Cl3 Cs2 Cu1 I3 Mn1 in Fmm2
functional: PBEsol
remark: doubtful: the cell and its end members may not have kept one structure
energy of mixing from Cs2CuMnCl6 and Cs2CuMnI6 in the I4/mmm structure: 20.49 meV/atom